Computed values

When the (010) PbY2Si2Se8 surface (space group Cc) is calculated with r2SCAN+rVV10, the surface energy σ is 0.37 J m⁻².

We ran AMSET without the carriers' screening of phonons (r2SCAN's bands fitted to HSE06's, with spin-orbit coupling) on Cu2Ga2Se3S (space group C2) and found that its Fröhlich scattering fraction for holes in the impurity-free crystal at 600 K is 95 %, its best-to-worst-axis S²σ ratio at 600 K from AMSET, at the hole concentration that maximises the best-axis S²σ is 1.0, its (S²σ)_max for hole doping along the highest-PF axis (AMSET, T = 600 K) is 26.7 μW/(cm K²), its p-type conductivity at p = 10¹⁹ cm⁻³ and 600 K (AMSET) is 40 S/cm and its hole mobility at p = 10¹⁹ cm⁻³ and 600 K (AMSET) is 25 cm² V⁻¹ s⁻¹.

When Mg3HgTe4 (space group P-43m) is calculated with HSE, the computed smallest direct gap is 1.95 eV and the computed band gap including spin-orbit coupling is 1.66 eV.

We ran r²SCAN on the (102) La3Ta2N6 surface (space group I4/mmm) and found that its work function Φ is 2.83 eV.